Simulation summary

According to optB88-vdW//rev-vdW-DF2, the reaction Al(CH3)2Cl* → Al(CH3)2* + Cl* on Al-terminated Al3Ta(110) precovered with 8.6 CH3O per nm² (1.4 nm² cell) (remark: the same calculation in rev-vdW-DF2 missed its lab check on clean surfaces' barriers; an adsorbed state may be short-lived; the layer has a lower arrangement that the search missed; the saddle has no imaginary mode on a rigid slab; the surface itself rearranges; the layer rearranges into a higher form than its reference, and a lower one may exist) has an activation barrier from the adsorbed reactant of 2.00 eV.

According to rev-vdW-DF2, the reaction HI* → H* + I* on Mo(110) precovered with 3.6 PF3 per nm² (1.12 nm² cell) (remark: this method missed its lab check on clean surfaces' barriers; the saddle is mainly another motion than the bond's breaking) has an activation barrier from the adsorbed reactant of 0.06 eV and a reverse activation barrier from the separately adsorbed products of 2.45 eV.

According to r2SCAN+rVV10//rev-vdW-DF2, the reaction Ni(iPr-amd)2* → Ni(CH3CH(CH3)NC(CH3)NC(CH3)CH3)(iPr-amd)* + H* on Al/Ni-terminated NiAl(110) precovered with 21.9 Ni per nm² (1.64 nm² cell, iPr-amd: N,N'-diisopropylacetamidinate) (remark: the same calculation in rev-vdW-DF2 missed its lab check on clean surfaces' barriers; may include the slab's own magnetism; the program warned about an electronic state) has an activation barrier from the adsorbed reactant of 1.28 eV and an energy of the transition state relative to the gas-phase reactant of -3.78 eV.

According to r2SCAN+rVV10//rev-vdW-DF2, the reaction TiCpCl3* → TiCl3* + (Cp)* on Al-terminated Al3Ti(110) precovered with 17.1 H per nm² (supercell area of 1.4 nm²) (remark: the same calculation in rev-vdW-DF2 missed its lab check on clean surfaces' barriers; the layer rearranges into a higher form than its reference, and a lower one may exist; the search may have missed a lower arrangement of the layer; the path may rise further; only an estimate, as no saddle converged) has an activation barrier from the adsorbed reactant of 1.40 eV.

At the r2SCAN+rVV10//rev-vdW-DF2 level, the reaction SiH2SiH2* → 2 SiH2* on Ni-terminated δ-Ni2Si(100) (axes b < a < c) precovered with 2.9 PF3 per nm² (supercell area of 1.05 nm²) (remark: the same calculation in rev-vdW-DF2 missed its lab check on clean surfaces' barriers; the layer rearranges into a higher form than its reference, and a lower one may exist; an earlier saddle may be higher) shows an activation barrier from the adsorbed reactant of 0.98 eV, a reverse activation barrier from the separately adsorbed products of 0.89 eV and an energy of the transition state less that on the clean surface, both relative to the gas of 0.86 eV.

According to r2SCAN+rVV10//rev-vdW-DF2, the elementary step CH3C(N)NCH2O* + * → CH3C(N)NCH2* + O* on Cu(111) (remark: the same calculation in rev-vdW-DF2 missed its lab check) has an activation barrier from the adsorbed reactant of 0.69 eV.

According to optB88-vdW//rev-vdW-DF2, the dissociation of AlCl3* into AlCl2* and Cl* on the Al-terminated RuAl(100) surface precovered with 14.9 Al atoms/nm² (supercell area of 1.07 nm²) (remark: the same calculation in rev-vdW-DF2 missed its lab check on clean surfaces' barriers; the layer is metastable) has an activation barrier from the adsorbed reactant of 0.31 eV and an energy of the transition state relative to the gas-phase reactant of -1.28 eV.

At the optB88-vdW//rev-vdW-DF2 level, the CH3CH2C* → CH3CHC* + H* step on Al-terminated D0₂₃-ZrAl3(110) (remark: the same calculation in rev-vdW-DF2 missed its lab check) shows an activation barrier from the adsorbed reactant of 0.55 eV.

At the optB88-vdW//rev-vdW-DF2 level, the elementary step N2H4* → NH2NH* + H* on Ir(211) precovered with 1.6 cyclopentadienyl groups per nm² (supercell area of 1.82 nm²) (remark: the same calculation in rev-vdW-DF2 missed its lab check on clean surfaces' barriers) shows an activation barrier from the adsorbed reactant of 0.59 eV and a reverse activation barrier from the separately adsorbed products of 1.28 eV.

According to r2SCAN+rVV10//rev-vdW-DF2, the reaction Si2Cl6* → 2 SiCl3* on Si-terminated IrSi(011) (axes b < a < c) precovered with 19.1 Ir per nm² (supercell area of 1.57 nm²) (remark: the same calculation in rev-vdW-DF2 missed its lab check on clean surfaces' barriers; the surface itself rearranges; DFT didn't follow the whole path; the saddle is mainly another motion than the bond's breaking) has an activation barrier from the adsorbed reactant of 0.69 eV.

At the rev-vdW-DF2 level, the decomposition of Ti(CH3)2* into Ti(CH3)* + CH3* on the Si-terminated (021) facet of TiSi2 in the C49 structure (cell axes a < c < b) (remark: this method missed its lab check; a bond is so stretched that an adsorbate may be little more than its pieces) shows an activation barrier from the adsorbed reactant of 0.01 eV.

At the RPBE//rev-vdW-DF2 level, the reaction Rh(CH2CHCH2)(CO)2* → Rh(CH2CHCH)(CO)2* + H* on Si-terminated MnP-type RhSi(011) (axes b < a < c) precovered with 3.8 N(CH3)2 per nm² (1.58 nm² cell) (remark: the reactant is unbound in this method, so this means little) shows an activation barrier from the adsorbed reactant of 1.82 eV.

According to optB88-vdW//rev-vdW-DF2, the reaction HfH(NH2)CpCl2* → HfH(NH2)CpCl* + Cl* on Hf/N-terminated HfN(100) (remark: the same calculation in rev-vdW-DF2 missed its lab check) has an activation barrier from the adsorbed reactant of 0.27 eV.

According to RPBE//rev-vdW-DF2, the reaction Cu(Me-amd)* → Cu* + Me-amd* on Al/Cu-terminated θ-CuAl2(101) (Me-amd: N,N'-dimethylacetamidinate) has an activation barrier from the adsorbed reactant of 0.47 eV and an energy of the transition state relative to the gas-phase reactant of -2.95 eV.

At the r2SCAN+rVV10//rev-vdW-DF2 level, the elementary step CH3OH* → CH3O* + H* on the Rh(111) surface precovered by 2.5 Me-amd nm⁻² (1.57 nm² cell, Me-amd: N,N'-dimethylacetamidinate) (remark: the same calculation in rev-vdW-DF2 missed its lab check on clean surfaces' barriers; the slab's lower magnetic state isn't used) shows an activation barrier from the adsorbed reactant of 0.70 eV and a reverse activation barrier from the separately adsorbed products of 0.90 eV.

At the r2SCAN+rVV10//rev-vdW-DF2 level, the reaction CO* → C* + O* on Ru/Si-terminated CsCl-type RuSi(110) precovered with 6.2 CO per nm² (supercell area of 0.97 nm²) (remark: the same calculation in rev-vdW-DF2 missed its lab check on clean surfaces' barriers; the surface itself rearranges) shows an activation barrier from the adsorbed reactant of 2.31 eV, a reverse activation barrier from the separately adsorbed products of 2.16 eV, an energy of the transition state relative to the gas-phase reactant of 0.76 eV and an energy of the transition state less that on the clean surface, both relative to the gas of -0.23 eV.